Simulation summary

According to BEEF-vdW on rev-vdW-DF2 geometries, an ordered monolayer of the phosphonic acid C6H6F9O3P (R-PO(OH)2 → RPO3H* + ½ H2, R = 1H,1H,2H,2H-perfluorohexyl) on bare Ta(110) (2.61 molecules per nm², 1 per cell) (remark: not checked against measurements) has a SAM formation energy per molecule vs the unfunctionalized surface and gas-phase precursor (negative if exothermic) of -3.12 eV and a work function of the bare surface of 5.01 eV.
At the PBEsol ΔSCF on r2SCAN+rVV10 geometries level, a C atom (bonded to H, 2 C and Ru; one of 10 alike) of intact adsorbed RuCp2 on bare β-Si3N4(10-10) (coverage 0.76 per nm²) (remark: not checked against measurements) shows a core-level C 1s binding-energy shift (relative to C bonded to H, 2 C and Ru in gaseous RuCp2) of 1.38 eV.
At the BEEF-vdW on rev-vdW-DF2 geometries level, an ordered monolayer of the carboxylic acid C12H24O3 (R-COOH → RCOO* + H*, R = 11-hydroxyundecyl, H* on a surface anion) on clean anatase TiO<sub>2</sub>(101) surface (5.17 molecules per nm², 2 per cell) (remark: not checked against measurements) shows a SAM formation energy per molecule vs the unfunctionalized surface and gas-phase precursor (negative if exothermic) of -1.49 eV.
According to LAK on r2SCAN geometries, an O atom (bonded to 2 In and 2 Zn; 3.88 Å from the defect) at an O vacancy (charge +2; the missing O was bonded to 1 In and 3 Zn; nearest metals Zn at 2.1 Å, Zn at 2.1 Å, In at 2.5 Å, Zn at 2.8 Å and In at 3.3 Å) in amorphous In-Zn oxide (In:Zn = 1:3) (remark: such values missed their lab check; a learned potential made the glass) has a ¹⁷O quadrupole coupling C_Q (eQV_zz/h) of 0.79 MHz.
According to r2SCAN+rVV10, the band of the antisymmetric deformation of CH3 bonded to Ga (2 modes per cell) at the reacting site after the step O-GaMe2* + H2O → O-GaMe(OH)* + CH4 (earlier: GaMe3 binds at O-H and loses Me as CH4) on a-InGaZnO<sub>4</sub> terminated by OH at an areal density of 6.9 nm⁻² (1.2 nm² cell) (remark: such values missed their lab check in r2SCAN+rVV10; one small patch, and a learned potential made the glass; the product may have lower forms) has an intensity-weighted harmonic frequency ΣI_iω_i/ΣI_i of 1451 cm-1 and a harmonic wavenumber ν̃ of the deuterated analogue (D instead of H) of 1048 cm-1.
At the RPBE//r2SCAN+rVV10 level, the etch step Cl2(g) → Cl (held as an anion, near the surface but with no covalent bond to it) + Cl (on the site's own Si and its neighbour Ge), with the surface's Si-Ge parted (the first reaction of Cl2 near the Si-Ge back bond of (*Ge)2(*GeCl)SiCl; Ge in place of three of the site's Si neighbours) on (100) silicon with a 2×1 dimer reconstruction and every dimer atom singly Cl-terminated (1.18 nm² cell) (remark: r2SCAN+rVV10 missed its lab check on barriers; another bond may react more easily) shows an activation energy from the adsorbed state of 1.10 eV, an energy of the transition state with respect to the infinitely separated reactants of 1.22 eV, a reverse barrier height of 0.33 eV and an effective activation energy E<sub>a</sub>,eff (greatest rise from any state to any later state) of 1.22 eV.
According to DD-PBE0 on HSE06 geometries, a Li dopant on a Ga site adjacent to a Ge dopant on a Ga site in wurtzite GaN (charge 0, spin 1/2, about Cs symmetry, nucleus: N with 4 Ga at 1.94 to 1.96 Å, 2.99 Å from the atom with the most spin, mean of 2 alike) has an isotropic hyperfine parameter A<sub>iso</sub> of ¹⁴N of 3.78 MHz, a dipolar hyperfine coupling T of ¹⁴N (A∥ = A<sub>iso</sub> + 2T) of 2.65 MHz, a C<sub>Q</sub>(¹⁴N) of 0.23 MHz and a N↑ − N↓ in the atom's Voronoi cell of 0.047 electrons.
At the optB88-vdW on rev-vdW-DF2 geometries level, an ordered monolayer of the phosphonic acid C4H11O3P (R-PO(OH)2 → RPO3H* + ½ H2, R = butyl) on bare θ-TaN(0001), ending in Ta (3.84 molecules per nm², 2 per cell) (remark: this kind of calculation missed its lab check; such changes were mostly too negative; noisy by about 0.05 eV; a head's P has sunk onto the metal, so it's no plain phosphonate; a proton has passed between the heads, so the equation gives their average form) shows a work function change upon coating of -2.08 eV.
According to r2SCAN+rVV10 on rev-vdW-DF2 geometries, an ordered monolayer of the carboxylic acid C7HF5O2 (R-COOH → RCOO* + H*, R = pentafluorophenyl, H* on a surface anion) on pristine (111) face of Cu<sub>2</sub>O (remark: this kind of calculation missed its lab check; a non-stoichiometric surface may be more stable; at one density or more, includes a rearrangement of the surface; at one density or more, protons moved, so the layer isn't quite the equation's product) has a most favorable packing density by energy per molecule (2.15 or 3.23) of 3.23 molecules/nm².
At the r2SCAN+rVV10//rev-vdW-DF2 level, the reaction Ir(C2H4)2(Cp)* → Ir(cyclo[CCHCHCHCH])(C2H4)2* + H* on Si-terminated IrSi(011) (axes b < a < c) (remark: this method puts whole depositions too far uphill; an adsorbate's ring lies on the surface, and has nearly left its metal) shows an energy of reaction with all species adsorbed separately of -0.95 eV.
According to GGA-PBEsol, the A step (close-packed, with a square microfacet) on the (111) surface of Co in Fm-3m (unreconstructed, one layer high, from the vicinal (223) surface with terraces 9.9 Å wide, mean over the Co atoms with 9 neighbours within 2.94 Å) has an atomic shift from the bulk-truncated position perpendicular to the vicinal plane (positive toward the vacuum) of -0.05 Å, a mean bond-length relaxation (d − d<sub>bulk</sub>)/d<sub>bulk</sub> of -0.9 %, an occupied d-band center relative to the Fermi level of -2.08 eV and an atomic magnetic moment of 1.70 Bohr magnetons.
According to r²SCAN, an O atom (bonded to 4 Ga at 1.89 to 2.30 Å) in amorphous Ga2O3 (defect-free, quenched sample 7) (remark: such values missed their lab check; a learned potential made the glass) has a ¹⁷O quadrupole coupling C_Q (eQV_zz/h) of 2.86 MHz and a η (EFG) of 0.70.
According to rev-vdW-DF2, interstitial H beneath the Si-terminated (10-11) surface of hexagonal MoSi<sub>2</sub> (1.4 H atoms/nm², most stable site 2.15 to 4.3 Å deep) has a H vib. freq. (fixed host, min. of 3 modes) of 773 cm-1, a median of the three hydrogen vibration frequencies in the rigid-lattice approximation of 1130 cm-1 and a H local vibrational mode (LVM) frequency, highest of three, host frozen of 1361 cm-1.
According to transition-state theory on PBEsol with r2SCAN+rVV10's prefactor, an isolated Ag adatom on Pt(111) under 1.5% biaxial compressive strain (remark: not checked against measurements; only a scale, as the barrier is under 3 kT) has a Γ<sub>hop</sub> per path in the easiest direction at 250 °C of 1.1e+11 s⁻¹ and a Γ<sub>hop</sub> per path in the easiest direction at 400 °C of 1.9e+11 s⁻¹.
At the rev-vdW-DF2//r2SCAN+rVV10 level, the etch step H2O2(g) → H2O (near the surface, with no covalent bond to it) + O (on a further Si and a further Si), with the surface's Si-Si parted (the first reaction of H2O2 near the Si-Ge back bond of (*Ge)2(*GeH)SiH) on Si<sub>0.5</sub>Ge<sub>0.5</sub>(100)-2×1 with one H saturating the dangling bond of each dimer atom (near the site: one Ge that starts bonded to Si at 2.39, Si at 2.40, Si at 2.44 and Ge at 2.45 Å, 1.22 nm² cell) (remark: not checked against measurements; one random arrangement of the alloy) shows a reactant adsorption energy (negative if bound) of -0.28 eV and an energy of the product state with respect to the non-interacting reactants of -4.66 eV.
At the HISS level, an O vacancy near the interface of SiO2 on the polar faces of 4H-SiC (model 3) (0.8 Å into the amorphous SiO2 from interface 1, the Si face, (0001), of 4H-SiC against SiO2) (remark: one site in one model; shallow levels aren't counted) shows a stable charge state q at E<sub>F</sub> = E<sub>V</sub> (4H-SiC) of 2 e and an equilibrium charge state at E<sub>F</sub> = E<sub>C</sub> in 4H-SiC of 0.00 e.
At the HSE level, a S dopant on a N site adjacent to a Li dopant on an Al site in 2H-AlN (charge +1, spin 1, about Cs symmetry, nucleus: N with 3 Al at 1.89 to 1.93 Å and 1 Li at 2.10 Å, with the most spin, mean of 2 alike) shows a nitrogen-14 hyperfine interaction tensor eigenvalue closest to zero of -6.45 MHz, a ¹⁴N principal hyperfine coupling constant (middle by magnitude) of -6.75 MHz, a principal ¹⁴N hyperfine coupling constant of largest magnitude of 46.8 MHz and a part of the ¹⁴N hyperfine constant a<sub>iso</sub> due to core-electron spin polarization of -17.6 MHz.
At the r2SCAN+rVV10 level, a 2-atom Pt cluster on bare InP(110) (lowest form found, including any reaction with the surface) (remark: this method missed its lab check; may include a change of the surface itself; an atom lies within the surface; it reacts with the surface, and a lower structure may well be missing) shows an energy per atom relative to the bulk metal of 0.34 eV and an average binding energy per atom of the supported cluster, free-atom reference (positive = bound) of 5.77 eV.
At the LDA on r2SCAN+rVV10 geometries level, a wurtzite AlN(0001) capacitor with short-circuited Pt(111) electrodes (8 cation planes thick, fcc Pt strained to fit the film, abrupt single-domain model, with 1 N added for each outermost cation at its top interface, polarized toward the top interface) (remark: the same calculation in HSE06 missed its lab check; an electrode reconstructed) shows an electron injection barrier at the electrode from which the polarization points away of 3.04 eV, an n-type SBH (polarization into the interface) of 1.98 eV, a φ<sub>Bp</sub> at the interface where P points from the electrode into the film of 1.24 eV and a hole Schottky barrier height with polarization pointing toward the interface of 2.31 eV.
According to r²SCAN, an O atom (bonded to 4 Zn at 1.96 to 2.05 Å) (the lower in coupling of 2 such) in amorphous oxide of Ga and Zn in the atomic ratio 1:5 (defect-free, quenched sample 6) (remark: such values missed their lab check; a learned potential made the glass; the sign means little, as η is near 1) has a ¹⁷O quadrupole coupling C_Q (eQV_zz/h) of -2.10 MHz and a η (EFG) of 0.91.
According to optB86b-vdW, a heterostructure of monolayer SnS<sub>2</sub> on polar monolayer CuGaP<sub>2</sub>Se<sub>6</sub> (√3×√3 on 1×1 cells, rotated by 30°, the polar layer strained to fit, the polar layer's dipole towards SnS2, which lies on its side with the Cu) (remark: not checked against measurements) has an out-of-plane electrostatic potential difference Δφ, vacuum above minus below of 0.036 V.
At the DD-RSH-CAM level, a Ge dopant on a S site in stibnite (Sb<sub>2</sub>S<sub>3</sub>) (on the 4c site with 3 Sb neighbours at a mean 2.75 Å) shows a nearest-neighbour Ge–S distance, charge state +4 of 2.36 Å, a distance of the Ge atom from the lattice site, charge +4 of 1.76 Å, a nearest-neighbour Ge–S distance, charge state +2 of 2.28 Å, a distance of the Ge atom from the lattice site, charge +2 of 1.92 Å, a nearest-neighbour Ge–S distance, charge state 0 of 2.41 Å and a distance of the Ge atom from the lattice site, charge 0 of 0.62 Å.
According to optB88-vdW//rev-vdW-DF2, SiH<sub>3</sub>N(CH<sub>3</sub>)<sub>2</sub>* → SiH<sub>2</sub>N(CH<sub>3</sub>)<sub>2</sub>* + H* on the Si-terminated NbSi<sub>2</sub>(10-12) surface with 3.9 N(CH<sub>3</sub>)<sub>2</sub>/nm² preadsorbed (1.53 nm² cell) (remark: the same calculation in rev-vdW-DF2 missed its lab check on clean surfaces' barriers; the layer rearranges into a higher form than its reference, and a lower one may exist; getting through the layer probably has a higher barrier; no saddle, as the path falls straight to the products) has an apparent barrier along the proposed path, referenced to the gas-phase reactant of -0.33 eV.
According to HSE, a Si vacancy near the interface of Si3N4 on Si(001) (1.2 Å into the Si from interface 1, at a site bonded to 2 N + 2 Si) (remark: one site in one model; shallow levels aren't counted; the defect moves or rebonds away from this site; includes a wider rearrangement of the stack; its rebonding leaves an atom further out short of a bond) has a thermodynamically stable charge state with the Fermi level at the Si valence band maximum of 0.00 e and a stable charge state with the Fermi level at the conduction band minimum of Si of -1 e.